r2SCAN+rVV10 run on CaMnSe2 in R-3m finished: ΔE_f = -1.6 eV/atom
DFT-r2SCAN run on orthorhombic Fe11VY in Imm2 finished: ΔE_f = 0.0 eV/atom
DFT-r2SCAN run on tetragonal AlCd2AgTe4 in I-42m finished: ΔE_f = -0.5 eV/atom
DFT-r2SCAN run on wurtzite MnO in P63mc finished: ΔE_f = -1.9 eV/atom [measured: MnO (cubic, Fm-3m): formation enthalpy = -385.1 kJ/mol (298 K)]
DFT-r2SCAN run on NaBa4B3N6 in Im-3m finished: ΔE_f = -1.2 eV/atom
DFT-r2SCAN run on ZrTi2S in Cmc21 finished: ΔE_f = -0.8 eV/atom
r2SCAN+rVV10 run on orthorhombic SnZrTe4 in Cmc2_1 finished: ΔE_f = -0.6 eV/atom
r2SCAN+rVV10 run on Ba2SrO3 in P-3m1 finished: ΔE_f = -2.9 eV/atom
DFT-r2SCAN run on distorted-rutile NbO2 in I4_1/a finished: ΔE_f = -2.8 eV/atom [measured: formation enthalpy = -796.2 kJ/mol (298 K)]
r2SCAN+U run on triclinic Cu5Li2Si4O14 in P-1 finished: ΔE_f = -2.1 eV/atom
DFT-r2SCAN run on monoclinic TiYO3F in C2/m finished: ΔE_f = -3.7 eV/atom
DFT-r2SCAN run on LaMn2Ge2 in I4/mmm finished: ΔE_f = -0.7 eV/atom